With GGA-PBEsol, we obtain for In₂GaAlP₄ (space group No. 82) ((100) biaxial strain, ε = +2%) a cell volume per atom of 23.1 Å³/atom.
With RPBE, we obtain for R8 Sn (space group No. 148) (pressure: 2.5 GPa) a density of electronic states g(E) within roughly 0.2 eV on either side of the Fermi level of 0.213 states/eV per atom.
Calculations on PbCd3S4 (space group R3m) with GGA-PBE yield an a-axis lattice constant of 4.234 Å, a length of lattice vector c of 43.79 Å, a crystal density of 4.928 g/cm3 and a mean distance to the closest neighbouring atom of 2.604 Å.
With LDA, we obtain for 1T-TaS₂ (space group No. 164) (pressure: 2 GPa) a lowest zone-center optical phonon frequency (negative if imaginary) of 239.2 cm-1.
In the lab, TiTe2 (P-3m1) shows a = 3.766, c = 6.491 Å (octahedral coordination). Calculations on 1T-TiTe₂ with GGA-PBE (remark: doubtful) yield a length of lattice vector c of 6.782 Å.
In the lab, unstrained HgGa2Se4 (thiogallate, I-4) shows a smallest direct gap of 1.95 eV (300 K, optical). With PBE0@PBE, we obtain for defect chalcopyrite HgGa2Se4 (space group I-4) (+2% biaxial strain in the (001) plane, other dimensions held) a calculated Eg^dir of 2.352 eV.
With GFN1-xTB (tight binding), we obtain for Si₄Ge₃C (space group No. 6) a cell volume per atom of 19.8 Å³/atom.
Calculations on ordered Hf₀.₅Ti₀.₅Si (space group No. 31) ([100] axis strained uniaxially by -1%) with SevenNet-0 (machine-learned potential) yield a strain energy Es of 0.622 meV atom⁻¹ and a uniaxial stress (+ tensile, − compressive) of -1.204 GPa.